Pu$_3$K$_3$SbSe$_8$ in R$\bar{3}$m
functional: r2SCAN+rVV10
μ$_{0M}$: 0.35 T
spin polarization P at the Fermi energy: 100 %

Eu$_8$C$_4$N$_7$I$_9$ in P3m1
functional: r2SCAN+rVV10
μ$_{0M}$: 0.88 T

MgTi2O4 in P1
functional: r2SCAN+U
μ$_{0M}$: 0.15 T

VLi$_2$Rb$_3$F$_8$ in P$\bar{3}$m1
functional: r2SCAN+U
μ$_{0M}$: 0.11 T

CrAg$_2$Rb$_3$F$_9$ in P$\bar{3}$m1
functional: r2SCAN+U
μ$_{0M}$: 0.19 T
spin polarization P at the Fermi energy: -100 %

Cu$_5$Ni$_5$Sr$_2$ in Pmmm
functional: r2SCAN
μ$_{0M}$: 0.043 T
spin polarization P at the Fermi energy: -32 %

Ga$_3$Sc$_3$Si in Imm2
functional: r2SCAN
μ$_{0M}$: 0.047 T
spin polarization P at the Fermi energy: 2 %

Fe$_2$Lu in P6$_3$/mmc
functional: r2SCAN
μ$_{0M}$: 0.94 T
spin polarization P at the Fermi energy: -63 %
lab value: Fe2Lu (C15, Fd-3m): saturation moment per atom = 0.99 μB